Simulation summary

| crystal | case | functional | remark | result |
|---|---|---|---|---|
| gas-phase dissociative ionization e⁻ + In(EtCp)Me → In(EtCp) + CH3⁺ + 2 e⁻ | - | r2SCAN-D4//ωB97X-D3(BJ) | not checked against measurements | thermochemical threshold energy at 0 K 10.38 eV |
| Si0.5Ge0.5(100)-(2×1) slab with every dimer atom bonded to a single H | etch step (*Si)SiH3 + H(g) → *Si• + SiH4(g) (H• breaking the last Si-Si back bond; once the site has reacted with 2 H2), at a site where one Si atom starts bonded to H at 1.49, H at 1.49, H at 1.49, Si at 2.35 Å, 1.22 nm² cell | r2SCAN+rVV10 | this method missed its lab check on barriers; no saddle was found; one random arrangement of the alloy; semilocal DFT tends to lower or remove radicals' barriers | activation barrier (from the start of the path) 0.00 eV; overall barrier (largest rise from any state to a later one, desorption included) 0.24 eV |